{"formula": "hexagonal Co6SiGe2", "sg": "P-62m", "xc": "HSE", "density of states N(E) averaged over approximately EF ± 0.4 eV [states/eV per atom]": 0.366, "spin polarisation in the vicinity of the Fermi level [%]": -29.33, "largest local spin magnetic moment μ_spin [μ_B]": 1.932}
{"formula": "triclinic MgAu8Ga2", "sg": "P-1", "case": "neutral Mg-on-Ga antisite defect (MgGa), 33-atom cell", "xc": "r²SCAN", "density of states N(E) averaged over approximately EF ± 0.4 eV [states/eV per atom]": 0.239}
{"formula": "cubic MoCr4Pt", "sg": "F-43m", "case": "Fe dopant on a Cr site (FeCr), 1 in 16", "xc": "BEEF-vdW", "density of states N(E) averaged over approximately EF ± 0.4 eV [states/eV per atom]": 1.000}
{"formula": "tetragonal Sc2GaAl3N6", "sg": "P4mm", "case": "Co dopant on an Al site (CoAl) (site 3 of 3), 1 in 12", "xc": "OFR2", "remark": "doubtful: it includes the strain energy of another functional's geometry", "substitution energy E_sub [eV]": 2.9}